a free-standing (110) film of 8 cation layers cut from polar orthorhombic (Pca21) HfO2 (polar axis c, with 3 HF taken up on each face per 36 Å² cell) was studied in r2SCAN+rVV10 (remark: not checked against measurements), where its polar displacement in the film's middle as a share of the bulk's (along the bulk's direction) equals 94 %, its polar displacement of the cations relative to the anions in the film's middle (in-plane magnitude) equals 0.271 Å and its polar displacement of the cations relative to the anions in the film's middle (out-of-plane magnitude) equals 0.000 Å.
a polar o-phase (Pca21) Hf$_{0.5}$Zr$_{0.5}$O$_{2}$ (100) film with 6 layers of metal ions and vacuum on both sides (polar axis c, Hf and Zr in alternate planes, with 1 × (O replaced by NH) on each face per 26 Å² cell) was studied in r2SCAN+rVV10 (remark: not checked against measurements), where its polar displacement in the film's middle as a share of the bulk's (along the bulk's direction) equals 82 %, its polar displacement of the cations relative to the anions in the film's middle (in-plane magnitude) equals 0.238 Å and its polar displacement of the cations relative to the anions in the film's middle (toward the positive face) equals 0.006 Å.
a free-standing (001) film of 6 cation layers cut from polar orthorhombic (Pca21) ZrO2 (polar axis c, with 1 × (NH2⁻ added on the positive face and H⁺ added on the negative face) per 27 Å² cell) was studied in r2SCAN+rVV10 (remark: not checked against measurements), where its polar displacement in the film's middle as a share of the bulk's (along the bulk's direction) equals 110 %, its polar displacement of the cations relative to the anions in the film's middle (in-plane magnitude) equals 0.010 Å and its polar displacement of the cations relative to the anions in the film's middle (toward the positive face) equals 0.319 Å.